Compound & Space group & System & Functional & Electron affinity χ [eV] \\
\hline
Ga$_{6}$Te$_{2}$SeS$_{3}$ & - & free-standing 2D crystal & DFT (PBEsol) & 4.09 \\
Li$_{3}$Cl$_{2}$I & I4/mmm & (110) facet, 8.2 Å film & DFT (PBEsol) & 1.55 \\